Simulation summary

Formula; System; Method; Remark; E_f of the added H vs. H2 at 0 K (uncorrected) [eV]
short-circuited TiN(111)/wz-Al0.67Sc0.33N(0001)/TiN(111) heterostructure with each electrode terminated by its Ti plane; 8 cation planes thick, ordered alloy with zigzag chains of the rarer cation, rock-salt TiN strained to fit the film, abrupt single-domain model, polarized from bottom to top, with one added H atom in the top electrode, one per 55 Å², neutral cell; RPBE on r2SCAN+rVV10 geometries; "not checked against measurements; the electrode is strained by up to 5.6%"; 2.93